Simulation summary

MoCo₃ (001) (space group Pmmn), 8.8-Å-thick slab | PBEsol+DMFT | largest lasting moment of a d shell in the paramagnet 0.900 μB | largest instantaneous moment of a d shell 1.862 μB | mass enhancement of the quasiparticles 1.861